Calculated properties

[r²SCAN+D3(BJ)] Te₂Se (R3m), biaxial ε_∥ = -1.2%, (0001) plane: calculated electronic band gap = 0.62 eV
[hybrid DFT (HSE06)] ScGaN2 (P-3m1): calculated electronic band gap = 1.59 eV
[HSE12s] Ga₂Cs₂BrCl₅ (P1), +2% biaxial strain parallel to (001), zero out-of-plane strain: calculated electronic band gap = 4.85 eV
[evGW0@PBEsol] KLi2F3 (Immm), +1.6% biaxial strain in the (010) plane, other dimensions held: calculated electronic band gap = 11.54 eV
[TASK] Zn₂PbCs₂Se₄ (C2/m), using the Cs₂PbZn₂S₄ cell parameters: calculated electronic band gap = 2.22 eV
[r²SCAN0] Pb₅SrS₆ (C2/m): calculated electronic band gap = 2.35 eV
[DFT (PBEsol)] B2 AlIr, -0.75% strain applied along the [001] axis: calculated electronic band gap = 0.00 eV
[HLE17] chalcopyrite beryllium silicon nitride, at 7.5 gigapascals: calculated electronic band gap = 4.72 eV
[hybrid DFT (HSE06)] ZnRbP (P4/nmm), using the KZnP cell parameters: calculated electronic band gap = 0.73 eV
[HSE12s] GaAlSb2 (R3m), at 1 GPa: calculated electronic band gap = 1.11 eV
[HISS+SOC] W3Al2 (P4/mbm), on the lattice of Ta3Al2: calculated electronic band gap = 0.00 eV
[hybrid DFT (HSE06)] PNO (Cc): calculated electronic band gap = 6.72 eV
[r²SCAN+D3(BJ)] LiGeP (R3m): calculated electronic band gap = 0.50 eV
[DFT (PBEsol)] Sc₂Sr₃O₆ (I4/mmm), biaxial ε_∥ = +2.4%, (001) plane: calculated electronic band gap = 2.71 eV
[AM05+SOC] AlCo₂La (R3̄m): calculated electronic band gap = 0.00 eV
[rev-vdW-DF2] Li2CdSiSe4 (I-4): calculated electronic band gap = 2.20 eV
[DFT (PBEsol)] AlIr₂ZrCa (I4̄m2): calculated electronic band gap = 0.00 eV
[hybrid DFT (HSE06)] TiAg₂BaF₈ (P2/m), at 8 gigapascals: calculated electronic band gap = 3.39 eV
[optB86b-vdW] Ga2S2Te (R3m): calculated electronic band gap = 0.00 eV
[HISS] NbRuIrCo (Pmmm), at 3 GPa: calculated electronic band gap = 0.00 eV
[DSH] Cs2K3NaH4F2 (C2): calculated electronic band gap = 6.24 eV
[DFT (r2SCAN)] Sc3NiGa2Al3 (P-62m): calculated electronic band gap = 0.00 eV
[HSE12s] Li2BeSnSe4 (I-4): calculated electronic band gap = 2.89 eV
[HSE12] HfSi₂GeO₈ (Cmm2): calculated electronic band gap = 5.21 eV
[hybrid DFT (HSE06)] ZrCo₂Si₂ (Fmmm): calculated electronic band gap = 0.00 eV
[hybrid DFT (HSE06)] HfZrO₄ (HZO) (I4̄m2), biaxial ε_∥ = +1.5%, (001) plane: calculated electronic band gap = 5.51 eV
[HISS] PbN₃Cl (P2₁/m): calculated electronic band gap = 4.18 eV
[optPBE-vdW] GaMg₂AuO₄ (I4̄2m), using the AgMg₂GaO₄ cell parameters: calculated electronic band gap = 0.00 eV
[DFT (PBEsol)] antiperovskite Na₃TeH: calculated electronic band gap = 2.66 eV
[rVV10] MgPb4S4Se (C2/m): calculated electronic band gap = 0.58 eV
[revTPSS] Sn₂Pb₂Se₂STe (Cm), biaxial ε_∥ = +1%, (001) plane: calculated electronic band gap = 0.30 eV
[GW (G0W0 from r²SCAN)] Cd₃MgS₄ (P3m1): calculated electronic band gap = 2.73 eV